According to r²SCAN+rVV10, a Hf atom (bonded to O and 11 C, and to O of the surface) of intact adsorbed Hf(MeCp)2Me(OMe) on Ru(0001) surface with a 1/4 ML p(2×2) oxygen adlayer in hcp hollow sites (coverage 0.57 per nm²) (remark: at best metastable, as a reacted form is lower) has an internuclear distance of the hafnium-oxygen bond of 2.24 Å, a smallest bond length d(Hf–C) of 2.38 Å, a longest Hf-C bond distance of 2.58 Å, an adsorbate–substrate bond distance d(Hf–O) of 2.20 Å and a height relative to the topmost heavy atom of the surface before adsorption of 2.3 Å.